Computed values

Task: estimate the PET-OMat-S (machine-learned potential) result for Cu3 Ni1 in P4/mmm, #123.
Answer: energy difference ΔE with respect to the I4/mmm phase -0.22 meV per atom

Q: What does r2SCAN+D4 give for RbCuS in I4/mmm (started as I-4m2)?
A: The energy difference ΔE with respect to the I4/mmm phase is 0.00 meV per atom.

Q: What does DFT-LDA give for Ir3 Ru1 in Pm-3m, #221 (remark: doubtful: it includes the strain energy of another functional's geometry)?
A: The energy difference ΔE with respect to the I4/mmm phase is 0.24 meV per atom.

Task: estimate the DFT-LDA result for As2 Ba1 Mg2 in Fddd, #70 (remark: doubtful: it includes the strain energy of another functional's geometry).
Answer: energy difference ΔE with respect to the I4/mmm phase 37.27 meV per atom

Q: What does HSE06 hybrid DFT give for Pt1 Rh3 in Pm-3m, #221 (remark: doubtful: it includes the strain energy of another functional's geometry)?
A: The energy difference ΔE with respect to the I4/mmm phase is 3.28 meV per atom.

Q: What does MS2 give for WNi3 in Pm-3n (remark: doubtful: it includes the strain energy of another functional's geometry)?
A: The energy difference ΔE with respect to the I4/mmm phase is 27.00 meV per atom.

Q: What does PET-OMat-S (machine-learned potential) give for Ba1 Mg2 P2 in Fddd, #70?
A: The energy difference ΔE with respect to the I4/mmm phase is 22.31 meV per atom.

Task: estimate the RPA@r2SCAN result for hcp In in P63/mmc (remark: doubtful: it includes the strain energy of another functional's geometry).
Answer: energy difference ΔE with respect to the I4/mmm phase 12.83 meV per atom

Task: estimate the PET-MAD-S 1.6 (machine-learned potential) result for Al1 Cu1 Pt2 in Fm-3m, #225.
Answer: energy difference ΔE with respect to the I4/mmm phase 53.66 meV per atom

Q: What does HSE06 hybrid DFT give for Cu1 In1 Ni2 in Fm-3m, #225 (remark: doubtful: it includes the strain energy of another functional's geometry)?
A: The energy difference ΔE with respect to the I4/mmm phase is 24.76 meV per atom.

Task: estimate the DFT-LDA result for RuAl2 in Fddd.
Answer: energy difference ΔE with respect to the I4/mmm phase -32.17 meV per atom